Formula & System & Theory & Remark & A_iso(⁷⁵As) [MHz] & ⁷⁵As anisotropic HFCC (A∥ − A_iso)/2 [MHz] \\
\hline
GaAs & gallium-on-arsenic antisite, charge +1, spin 3/2, about Td symmetry, nucleus: As with 4 Ga at 2.45 Å, 6.95 Å from the atom with the most spin, mean of 12 alike & PBEsol on HSE06 geometries & the ground state is unsure; the isotropic part lacks core polarization; in a test radical the isotropic part was over 25% off the all-electron value & 0.61 & 0.63 \\